Tl2InGaSe4 (I-42m) by PBE (remark: doubtful: it includes the strain energy of another functional's geometry) → mixing energy relative to TlInSe<sub>2</sub> and TlGaSe<sub>2</sub> in the I4/mcm structure 0.225 meV/atom